According to r²SCAN+U, CdNi2TeO6 (R3) (remark: without scattering by spins) has a lattice thermal conductivity along a at 300 K by the Boltzmann equation in r2SCAN+U of 6.64 W/(m K), a lattice thermal conductivity along b at 300 K by the Boltzmann equation in r2SCAN+U of 6.64 W/(m K), a lattice thermal conductivity along c at 300 K by the Boltzmann equation in r2SCAN+U of 6.07 W/(m K), a lattice thermal conductivity in its best direction at 300 K by the Boltzmann equation in r2SCAN+U of 6.64 W/(m K) and a mean lattice thermal conductivity with one isotope of each element at 300 K by the Boltzmann equation in r2SCAN+U of 6.53 W/(m K).
According to r²SCAN+U, MnGa₂O₄ (Imma) (remark: without scattering by spins) has a lattice thermal conductivity along a at 300 K by the Boltzmann equation in r2SCAN+U of 15.97 W/(m K), a lattice thermal conductivity along b at 300 K by the Boltzmann equation in r2SCAN+U of 16.57 W/(m K), a lattice thermal conductivity along c at 300 K by the Boltzmann equation in r2SCAN+U of 17.32 W/(m K), a lattice thermal conductivity in its best direction at 300 K by the Boltzmann equation in r2SCAN+U of 17.32 W/(m K) and a mean lattice thermal conductivity with one isotope of each element at 300 K by the Boltzmann equation in r2SCAN+U of 16.70 W/(m K).
At the r²SCAN+U level, CoAs2O6 (P-31m) (remark: without scattering by spins) shows a lattice thermal conductivity along a at 300 K by the Boltzmann equation in r2SCAN+U of 23.83 W/(m K), a lattice thermal conductivity along b at 300 K by the Boltzmann equation in r2SCAN+U of 23.83 W/(m K), a lattice thermal conductivity along c at 300 K by the Boltzmann equation in r2SCAN+U of 12.42 W/(m K), a lattice thermal conductivity in its best direction at 300 K by the Boltzmann equation in r2SCAN+U of 23.83 W/(m K) and a mean lattice thermal conductivity with one isotope of each element at 300 K by the Boltzmann equation in r2SCAN+U of 20.05 W/(m K).
At the r²SCAN+U level, Ni₂Te₃O₈ (C2/c) (remark: without scattering by spins) shows a lattice thermal conductivity along a at 300 K by the Boltzmann equation in r2SCAN+U of 3.57 W/(m K), a lattice thermal conductivity along b at 300 K by the Boltzmann equation in r2SCAN+U of 3.43 W/(m K), a lattice thermal conductivity along c at 300 K by the Boltzmann equation in r2SCAN+U of 4.14 W/(m K), a lattice thermal conductivity in its best direction at 300 K by the Boltzmann equation in r2SCAN+U of 4.27 W/(m K) and a mean lattice thermal conductivity with one isotope of each element at 300 K by the Boltzmann equation in r2SCAN+U of 3.70 W/(m K).
At the r²SCAN+U level, Na₃Co₃MnO₈ (R-3m) (remark: without scattering by spins) shows a lattice thermal conductivity along a at 300 K by the Boltzmann equation in r2SCAN+U of 20.47 W/(m K), a lattice thermal conductivity along b at 300 K by the Boltzmann equation in r2SCAN+U of 20.47 W/(m K), a lattice thermal conductivity along c at 300 K by the Boltzmann equation in r2SCAN+U of 5.64 W/(m K), a lattice thermal conductivity in its best direction at 300 K by the Boltzmann equation in r2SCAN+U of 20.47 W/(m K) and a mean lattice thermal conductivity with one isotope of each element at 300 K by the Boltzmann equation in r2SCAN+U of 15.54 W/(m K).